Nb on Hf's site next to Zr on Hf's site in monoclinic HfO2 [P21/c] (charge +1, atom: Zr with 7 O at 2.04 to 2.25 Å, part of the defect) was studied in r²SCAN, where its QTAIM atomic charge of Zr in the ground state equals 2.67 e.
the reaction TaCp(CO)2* → Ta(CO)2* + (Cp)* on N-terminated ε-TaN(10-11) was studied in harmonic transition-state theory on optB88-vdW//rev-vdW-DF2 (remark: the same calculation in rev-vdW-DF2 missed its lab check on barriers; a much lower path may exist), where its log₁₀(k_−1/s⁻¹), reverse step, per site with θ = 1 for each reacting adsorbate, T = 300 °C equals 5.3.
The ligand transfer F* + HCl → Cl* + HF, which hands Cl to a top Ca atom (originally bonded to 7 F) on CaF2(111) (lateral cell area of 1.52 nm²) was studied in transition-state theory on r2SCAN+rVV10 (remark: this method missed its lab check on barriers; a higher saddle may lie on the way; the products lie above the transition state), where its log10 of the rate per vacant site in s⁻¹ for barrier crossing from the gas phase, 1 Torr and 350 °C equals 4.7, its common logarithm of the elementary-step rate constant in s⁻¹ at 150 °C, referenced to the adsorbed state equals 10.8, its common logarithm of the elementary-step rate constant in s⁻¹ at 250 °C, referenced to the adsorbed state equals 11.1 and its common logarithm of the elementary-step rate constant in s⁻¹ at 350 °C, referenced to the adsorbed state equals 11.3.
Al at the Zr position next to N at the O position in Hf1 O4 Zr1 [#7] (polar orthorhombic phase, Hf and Zr in alternate (001) planes, charge -1, spin 1/2, on the O site with 1 Hf and 2 Zr at a mean 2.11 Å, about C1 symmetry, nucleus: Al with 5 O at 1.92 to 2.06 Å and 1 N at 1.97 Å, part of the defect, 1.97 Å from the atom with the most spin) was studied in HSE (remark: the isotropic part lacks core polarization), where its isotropic hyperfine parameter a for ²⁷Al equals -36.6 MHz and its b(²⁷Al) = (A∥ − A_iso)/2 equals 0.87 MHz.
Within optB86b-vdW on r2SCAN geometries, Cr interstitial migration in Al1 C1 Ti2 [#194] (remark: not checked against measurements) is found to have an Em in the (001) plane of 0.27 eV, an upper bound on the migration barrier for three-dimensional diffusion of 4.48 eV and a dissolution energy of Cr at the rate-limiting saddle point (reference: bulk chromium) of 2.49 eV.
the wurtzite polymorph of GaN with P substituting for 8.33 of every 100 anions (fully relaxed Ga48P4N44 supercell) was studied in GGA-PBEsol (remark: not checked against measurements), where its c-axis longitudinal acoustic velocity with piezoelectric stiffening equals 7.78 km/s.
A Zn atom (bonded to 4 O; to 5 O without the defect; 3.67 Å from the defect) at interstitial H (charge -1; as H on metal; nearest metals Zn at 1.6 Å, Zn at 1.6 Å, Zn at 2.6 Å, Zn at 2.7 Å and Zn at 2.9 Å) in amorphous In-Zn mixed oxide with a molar In-to-Zn ratio of 1:5 was studied in r²SCAN (remark: such values missed their lab check; a learned potential made the glass; the structure isn't a minimum in HSE06; usually not the lowest form at this charge; includes a lasting rearrangement of the glass), where its ⁶⁷Zn quadrupolar coupling constant C_Q equals -7.2 MHz and its quadrupolar asymmetry parameter ηQ equals 0.45.
The etch step (*Si)2(*SiF)SiF → the surface without it + SiF2(g) (SiF2 leaving, with its neighbour's F; doped with As; As in place of a subsurface Si, two bonds from the site) on (2×1)-reconstructed Si(100) surface with each dimer atom capped by a single F (periodic slab with a lateral area of 1.18 nm²) was studied in r2SCAN+rVV10 (remark: for the first to leave a perfect terrace; for very heavy doping, and the dopant's effect is uncertain by about 0.1 eV), where its change in perpendicular dipole moment per cell from the starting surface to the end of the step (positive towards the vacuum, any evolved gas removed) equals 0.11 e Å.
A neutral Pb atom on Si's site in H-terminated Si(001)-(2×1) under +3.0% biaxial strain (2.51 nm² slab cell) was studied in HSE06-D3(BJ)//r2SCAN+rVV10 (remark: r2SCAN+rVV10 missed its lab check), where its surface-layer segregation energy, referenced to the ninth layer, negative if favourable equals 0.07 eV, its segregation energy from the ninth to the second atomic layer, negative if favourable equals -0.22 eV, its third-layer segregation energy between the dimer rows, referenced to the ninth layer, negative if favourable equals -0.37 eV, its segregation energy from layer 9 to layer 3 (beneath a dimer row), negative if favorable equals 0.20 eV, its energy of the atom in the fourth layer between the dimer rows relative to the ninth layer equals -0.25 eV and its E_seg, 9th → 4th layer, under a dimer row (negative if favorable) equals 0.22 eV.
A Ga atom (bonded to 4 O; to 5 O without the defect; 2.81 Å from the defect) at interstitial H (charge -1; as a hydroxyl; nearest metals Zn at 2.5 Å, Ga at 2.5 Å, Zn at 2.6 Å, Ga at 2.7 Å and Zn at 2.8 Å) in amorphous In-Ga-Zn-O (In:Ga:Zn = 1:1:2) was studied in r²SCAN (remark: such values missed their lab check; a learned potential made the glass; metals trap two of the electrons, and in HSE06 such forms are almost never as stable as charge +1; includes a lasting rearrangement of the glass), where its gallium-71 quadrupolar coupling C_Q equals 20.1 MHz and its quadrupolar asymmetry parameter ηQ equals 0.61.
Within r2SCAN+rVV10, wurtzite Al0.67Sc0.33N doped with 16.7% Y on the cation sites ((0001) film, in-plane biaxial strain +2%, a single quasi-random Al24Sc16Y8N48 configuration) is found to have a mean of the two in-plane normal stresses (positive in tension) of 3.8 GPa.
Ca on Ga's site in α-Ga2O3 [R-3c] was studied in DD-RSH-CAM (remark: the carriers may be the host's own; a charge may not be stable; the host's gap may be too wide; this method missed its lab check), where its transition level ε(1+/2+) measured from the VBM equals 1.27 eV and its transition level ε(1+/2+) measured down from the CBM equals 4.63 eV.